Simulation summary

[r2SCAN] wurtzite zinc oxide, complex of a Zn-site vacancy and a N substitutional on O, Cs geometry, charge q = -2: average distance between the defect N atom and 3 neighboring Zn atoms = 1.901 Å, total magnetic moment (spin contribution) = 1 μB